crystal	space group	theory	calculated minimum direct band gap [eV]
Ca2Se4Si	P21/m	HSE06	3.002